Simulation summary

Task: estimate the HSE06 ΔSCF on r2SCAN+rVV10 geometries result for a Cl atom (bonded to Ga of the surface; accepting an H bond from O) of reacted SiMe3Cl (split into C3H10OSi (with OH from the slab, with no bond to the surface) and Cl (on Ga)) on GaN(0001) with 0.75 ML OH and 0.25 ML H2O together capping every top Ga atom (coverage 0.95 × 10¹⁴ cm⁻²) (remark: not checked against measurements; the slab has an unscreened polarization field; the surface is metastable, as it has a lower form; other products may be lower).
Answer: Cl 2p3/2 binding energy minus that of Cl bonded to Si in gaseous SiMe3Cl -1.76 eV

Q: What does r2SCAN ΔSCF on r2SCAN+rVV10 geometries give for a Cl atom (bonded to Mo) of intact adsorbed MoO2Cl2 on aminated monoclinic HfO2(001), with 3.8 bridging NH2 and 3.8 bridging OH per nm² (coverage 0.95 per nm²) (remark: not checked against measurements; the surface is metastable, as it has a lower form)?
A: The Cl 2p3/2 binding energy minus that of Cl bonded to Mo in gaseous MoO2Cl2 is -3.13 eV, the Cl 2p3/2 CLS in the initial-state approximation, relative to Cl bonded to Mo in isolated MoO2Cl2 molecules is -1.92 eV and the final-state contribution to the Cl 2p3/2 core-level shift relative to Cl bonded to Mo in gas-phase MoO2Cl2 is -1.21 eV.

Task: estimate the PBEsol ΔSCF on r2SCAN+rVV10 geometries result for a Cl atom (in a molecule with no bond to the surface; bonded to Hf; one of 2 alike) of intact adsorbed HfCp2Cl2 on β-Si3N4(0001) with 6.0 NH2 and 6.0 NH per nm² (coverage 0.67 per nm²) (remark: not checked against measurements).
Answer: core-level Cl 2p3/2 binding-energy shift (relative to Cl bonded to Hf in gaseous HfCp2Cl2) -1.10 eV

Task: estimate the HSE06 ΔSCF on r2SCAN+rVV10 geometries result for a Cl atom (bonded to B) of intact adsorbed BCl3 on (0001)-oriented AlN with three-quarters of a monolayer of fluorine atoms, referenced to the topmost aluminum layer (coverage 1.00 × 10¹⁴ cm⁻²) (remark: not checked against measurements; the slab has an unscreened polarization field; a bond of the surface opens).
Answer: Cl 2p3/2 binding energy minus that of Cl bonded to B in gaseous BCl3 -0.98 eV

Task: estimate the r2SCAN ΔSCF on r2SCAN+rVV10 geometries result for a Cl atom (bonded to P; one of 3 alike) of intact adsorbed PCl3 on uncovered (111) face of CoSi2 with a terminal silicon–cobalt–silicon trilayer (coverage 0.91 × 10¹⁴ cm⁻²) (remark: not checked against measurements; at best metastable, as a reacted form is lower).
Answer: ΔBE(Cl 2p3/2) vs. Cl bonded to P in PCl3(g) (adsorbate-free surface work function Φ added) -2.09 eV, Cl 2p3/2 BE shift, initial-state part (adsorbate-free surface WF added, reference: Cl bonded to P in gas-phase PCl3) 0.29 eV and Cl 2p3/2 BE shift due to final-state effects, referenced to Cl bound to P in PCl3 vapor (WF of the adsorbate-free surface added to the BE) -2.38 eV

Q: What does RPBE ΔSCF on r2SCAN+rVV10 geometries give for a Cl atom (in AlCl2; bonded to Al) of the adsorbed product of the step AlCl3 → AlCl2* + Cl* on bare (110)-oriented tungsten surface (coverage 0.88 × 10¹⁴ cm⁻²) (remark: not checked against measurements; the product may have lower forms)?
A: The ΔBE(Cl 2p3/2) vs. Cl bonded to Al in AlCl3(g) (adsorbate-free surface work function Φ added) is -3.19 eV.

Q: What does PBEsol ΔSCF on r2SCAN+rVV10 geometries give for a Cl atom (bonded to 2 Al) of intact adsorbed Al2Cl6 on bare (111)-oriented copper surface (coverage 1.14 × 10¹⁴ cm⁻²) (remark: not checked against measurements; partly dissociated, with a bond stretched by over 18%; at best metastable, as a reacted form is lower)?
A: The Cl 2p3/2 BE shift from Cl with 2 bonded Al neighbors in Al2Cl6 vapor (WF of the adsorbate-free surface added) is -2.55 eV.

Q: What does PBEsol ΔSCF on r2SCAN+rVV10 geometries give for a Cl atom (in AlCl2; bonded to Al; accepting an H bond from O; one of 2 alike) of the adsorbed product of the step O-H* + AlCl3 → O-AlCl2* + HCl on La2O3(0001) (hexagonal, hydroxylated, 10.0 OH/nm²) (coverage 0.83 × 10¹⁴ cm⁻²) (remark: not checked against measurements; one of several forms of this termination; the surface is metastable, as it has a lower form; the product may have lower forms; a little less sure, as it converged slowly)?
A: The Cl 2p3/2 binding energy minus that of Cl bonded to Al in gaseous AlCl3 is -3.43 eV.